{"compound": "HfZrO4", "space_group": "Pc", "system": "N–F defect pair (NO–FO), polar orthorhombic phase, Hf and Zr in alternate (001) planes, charge -1, spin 1/2, on the O site with 1 Hf and 2 Zr at a mean 2.11 Å and the O site with 2 Hf and 2 Zr at a mean 2.19 Å, about C1 symmetry, nucleus: N with 2 Zr at 2.09 to 2.21 Å and 2 Hf at 2.11 to 2.17 Å, part of the defect, 4.65 Å from the atom with the most spin", "method": "r2SCAN on HSE06 geometries", "remark": "in a test radical the isotropic part was over 25% off the all-electron value", "isotropic ¹⁴N hyperfine coupling a [MHz]": -0.04, "axial ¹⁴N hyperfine coupling b (A∥ = a + 2b) [MHz]": 0.03}
{"compound": "amorphous Ga-Zn-O with Ga:Zn = 5:1", "system": "O atom (bonded to 3 Ga; to 2 Ga and 1 Zn without the defect; 2.23 Å from the defect) at an O vacancy holding two H (charge 0; as two H on metals; the missing O was bonded to 3 Ga; nearest metals Ga at 1.7 Å, Ga at 1.9 Å, Ga at 2.1 Å, Zn at 2.9 Å and Ga at 3.0 Å)", "method": "r2SCAN", "remark": "not checked against measurements; a learned potential made the glass; with the core hole its sign may differ", "initial-state O 1s binding-energy shift (relative to its element's mean in the defect-free film) [eV]": -0.02, "initial-state O 1s binding-energy shift (relative to the same atom without the defect) [eV]": 0.25}
{"compound": "vitreous SnO2", "system": "reaction Sn-O + NH3 → Sn-NH2 + H-O of one molecule with one Sn-O bond, mean over 3 typical bonds", "method": "rev-vdW-DF2 on r2SCAN+rVV10 geometries", "remark": "the same calculation in r2SCAN+rVV10 missed its lab check on reaction energies; a learned potential made the glass; the search is unsure in glasses with a metal; at some sites the attacked bond doesn't fully break; at some sites it includes a lasting rearrangement of the glass", "reaction energy (from the free gas and the empty glass, negative if favourable) [eV]": 2.34}
{"compound": "ZnO", "system": "Zn-site Rh (RhZn), charge +1, spin 1, about C3v symmetry, nucleus: O with 3 Zn at 2.01 Å and 1 Rh at 2.07 Å, 2.07 Å from the atom with the most spin", "method": "DD-PBE0 on HSE06 geometries", "isotropic ¹⁷O hyperfine coupling a [MHz]": -0.36, "axial ¹⁷O hyperfine coupling b (A∥ = a + 2b) [MHz]": 1.42, "quadrupole coupling eQVzz/h of ¹⁷O [MHz]": -3.39, "net spin on the atom (in its Voronoi cell) [electrons]": -0.002}
{"compound": "monoclinic HfO2", "system": "vacancy–Ba defect pair (VO–BaHf), charge +1, spin 1/2, on the O site with 3 Hf at a mean 2.08 Å, about C1 symmetry, nucleus: O with 2 Hf at 2.07 to 2.25 Å, 1 O at 2.31 Å and 1 Ba at 2.42 Å, with the most spin", "method": "HSE06", "remark": "this charge is never the stable one", "principal ¹⁷O hyperfine value (smallest in size) [MHz]": 49.1, "principal ¹⁷O hyperfine value (middle in size) [MHz]": 49.4, "principal ¹⁷O hyperfine value (largest in size) [MHz]": -275, "core-polarization part of the isotropic ¹⁷O hyperfine coupling [MHz]": 92.4}
{"compound": "gaseous RuO(OH)2", "system": "name: dihydroxooxoruthenium", "method": "binary-encounter-Bethe (BEB) theory on G0W0 levels//ωB97X-D3(BJ)", "remark": "not checked against measurements; a ground state's spin is unsure", "total electron-impact ionization cross section at 10 eV [Å²]": 0.0222, "total electron-impact ionization cross section at 12 eV [Å²]": 0.325, "total electron-impact ionization cross section at 15 eV [Å²]": 1.41, "total electron-impact ionization cross section at 20 eV [Å²]": 3.68, "total electron-impact ionization cross section at 30 eV [Å²]": 6.91, "total electron-impact ionization cross section at 50 eV [Å²]": 9.92}
{"compound": "interstitial O near the interface of Al2O3 on cation-terminated In0.5Ga0.5As(001)", "system": "0.7 Å into the In0.5Ga0.5As from interface 2, the lower cation-terminated (001) face of In0.5Ga0.5As against Al2O3, bonded to 1 As + 1 In at charge +2, bonded to 1 Al + 1 Ga + 1 In at charge -2", "method": "HSE06", "remark": "one site in one model; the defect moves or rebonds away from this site; its depth differs with its charge", "net spin moment (charge state -1) [μB]": 1, "length of the O atom's shortest bond, to Al (charge state -1) [Å]": 1.765, "intrinsic atomic orbital (IAO) charge of the O atom (charge state -1) [e]": -0.84, "largest Hirshfeld spin of one atom, on As (charge state -1) [μB]": 0.60}
{"compound": "EtOH adsorbed on GaN(10-10), with one OH on each top Ga and one H on each top N", "system": "coverage 1.01 per nm², intact", "method": "RPBE-D3//r2SCAN+rVV10", "remark": "not checked against measurements", "adsorption energy (negative if bound) [eV]": -0.66}